First-principles data

Q: What does r²SCAN with independent particles and HSE06's gap, where absorption reaches 1 per μm give for Ge2Sb2Te5 [P3m1] (gap: HSE06, wavelength: 589, thickness: 500)?
A: The photon energy at which the absorption coefficient reaches 1 μm⁻¹ is 0.42 eV.

Q: What does r²SCAN with independent particles and HSE06's gap, where absorption reaches 1 per μm give for B3LiO5 [Pna21] (gap: HSE06, wavelength: 589, thickness: 500) (remark: 0.85 eV above the gap)?
A: The photon energy at which the absorption coefficient reaches 1 μm⁻¹ is 10.74 eV.

Task: estimate the r²SCAN with independent particles and HSE06's gap, where absorption reaches 1 per μm result for wurtzite AsGa [P63mc] (gap: HSE06, wavelength: 589, thickness: 500).
Answer: photon energy at which the absorption coefficient reaches 1 μm⁻¹ 1.48 eV

Task: estimate the r²SCAN+rVV10 with independent particles and G0W0's gap, where absorption reaches 1 per μm result for thoreaulite (O6SnTa2) (gap: G0W0, wavelength: 589, thickness: 500) (remark: by direct transitions alone, 0.10 eV above the indirect gap).
Answer: photon energy at which the absorption coefficient reaches 1 μm⁻¹ 3.81 eV

Task: estimate the r²SCAN+rVV10 with independent particles and HSE06's gap, where absorption reaches 1 per μm result for BrGaSe [Pnma] (gap: HSE06, wavelength: 589, thickness: 500).
Answer: photon energy at which the absorption coefficient reaches 1 μm⁻¹ 3.26 eV

Q: What does r²SCAN with independent particles and G0W0's gap, where absorption reaches 1 per μm give for H2KN [P21/m] (gap: G0W0, wavelength: 589, thickness: 500)?
A: The photon energy at which the absorption coefficient reaches 1 μm⁻¹ is 5.06 eV.

Task: estimate the r²SCAN+U with independent particles and r²SCAN+U's gap, where absorption reaches 1 per μm result for FeKO2 [Pna21] (gap: own, wavelength: 589, thickness: 500).
Answer: photon energy at which the absorption coefficient reaches 1 μm⁻¹ 3.65 eV

Task: estimate the r²SCAN+U with independent particles and r²SCAN+U's gap, where absorption reaches 1 per μm result for Cl2F4ScV [P1] (gap: own, wavelength: 589, thickness: 500) (remark: by direct transitions alone, 0.16 eV above the indirect gap).
Answer: photon energy at which the absorption coefficient reaches 1 μm⁻¹ 1.78 eV

Q: What does r²SCAN with independent particles and HSE06's gap, where absorption reaches 1 per μm give for ISbSe [Pnma] (gap: HSE06, wavelength: 589, thickness: 500) (remark: by direct transitions alone, 0.11 eV above the indirect gap)?
A: The photon energy at which the absorption coefficient reaches 1 μm⁻¹ is 2.03 eV.

Task: estimate the r²SCAN+rVV10 with independent particles and HSE06's gap, where absorption reaches 1 per μm result for KORb [Pnma] (gap: HSE06, wavelength: 589, thickness: 500).
Answer: photon energy at which the absorption coefficient reaches 1 μm⁻¹ 4.07 eV

Task: estimate the r²SCAN+rVV10 with independent particles and HSE06's gap, where absorption reaches 1 per μm result for Li3CaVN3 [C2/m] (gap: HSE06, wavelength: 589, thickness: 500).
Answer: photon energy at which the absorption coefficient reaches 1 μm⁻¹ 1.38 eV

Q: What does r²SCAN with independent particles and HSE06's gap, where absorption reaches 1 per μm give for Bi2Si2O7 [P-1] (gap: HSE06, wavelength: 589, thickness: 500) (remark: by direct transitions alone, 0.25 eV above the indirect gap)?
A: The photon energy at which the absorption coefficient reaches 1 μm⁻¹ is 5.11 eV.

Q: What does r²SCAN with independent particles and G0W0's gap, where absorption reaches 1 per μm give for LuAP (AlLuO3) (gap: G0W0, wavelength: 589, thickness: 500)?
A: The photon energy at which the absorption coefficient reaches 1 μm⁻¹ is 8.78 eV.

Q: What does r²SCAN with independent particles and HSE06's gap, where absorption reaches 1 per μm give for alpha-B3LaO6 (gap: HSE06, wavelength: 589, thickness: 500)?
A: The photon energy at which the absorption coefficient reaches 1 μm⁻¹ is 7.43 eV.

Q: What does r²SCAN with independent particles and HSE06's gap, where absorption reaches 1 per μm give for Ca2ZnH6 [Fm-3m] (gap: HSE06, wavelength: 589, thickness: 500)?
A: The photon energy at which the absorption coefficient reaches 1 μm⁻¹ is 2.48 eV.

Task: estimate the r²SCAN+rVV10 with independent particles and HSE06's gap, where absorption reaches 1 per μm result for Ra3Cd2O3S2 [R3m] (gap: HSE06, wavelength: 589, thickness: 500) (remark: by direct transitions alone, 0.33 eV above the indirect gap).
Answer: photon energy at which the absorption coefficient reaches 1 μm⁻¹ 2.92 eV